PtCu₄ (I4/m); r2SCAN+SOC; mean atomic volume 12.3 A^3/atom
FrTl₂Cl₃ (I4/mmm); r2SCAN; mean atomic volume 37.8 A^3/atom
In₃Te (P4/mmm); r2SCAN+SOC; mean atomic volume 28.7 A^3/atom
BaYCo₄P₄ (P4/mmm); PET-OMat-S (machine-learned potential); mean atomic volume 16.0 A^3/atom